{"compound": "tetragonal LiKSO4", "space_group": "I-4", "system": "at the lattice parameters of LiAgSO4", "method": "HSE06", "calculated smallest direct gap [eV]": 7.743}